Computed values

Ge1 Mn1 [Pm-3m]; LDA (remark: doubtful: the cell is unstable against strain in DFT); shear modulus (Hill average) 53.04 GPa; Young's modulus (Hill average) 146.1 GPa; elastic constant C11 303.2 GPa; elastic constant C12 145.3 GPa; elastic constant C44 40.45 GPa; Poisson's ratio (Hill average) 0.377
As1 Pt5 Sc1 [P4/mmm], on the lattice of YPt5As; PET-OMat-S (machine-learned potential); shear modulus (Hill average) 50.37 GPa; Young's modulus (Hill average) 134.9 GPa; elastic constant C11 205.0 GPa; elastic constant C12 112.3 GPa; elastic constant C13 107.6 GPa; elastic constant C33 194.6 GPa